{"formula": "ordered W0.5Mo0.5F3", "sg": "Fm-3m, no. 225", "xc": "r2SCAN+U", "magnetization M [Bohr magnetons per atom]": 0.0}
{"formula": "ordered Ba0.5Sr0.5Fe2O4", "sg": "P312, no. 149", "xc": "r2SCAN+U", "magnetization M [Bohr magnetons per atom]": 0.0}
{"formula": "RbCo2F7", "sg": "I4_1/amd, no. 141", "xc": "r²SCAN", "magnetization M [Bohr magnetons per atom]": 0.0}
{"formula": "K2NiPdF6", "sg": "I4/m, no. 87", "xc": "PBE", "magnetization M [Bohr magnetons per atom]": 0.0}
{"formula": "A7 P", "sg": "R-3m", "xc": "r2SCAN+rVV10", "magnetization M [Bohr magnetons per atom]": 0.0}
{"formula": "SrHgZn", "sg": "P6_3/mmc, no. 194", "xc": "r²SCAN", "magnetization M [Bohr magnetons per atom]": 0.0}
{"formula": "Li3CaF5", "sg": "Immm, no. 71", "xc": "r²SCAN", "magnetization M [Bohr magnetons per atom]": 0.0}
{"formula": "LiPd", "sg": "Cmmm", "xc": "r²SCAN", "magnetization M [Bohr magnetons per atom]": 0.0}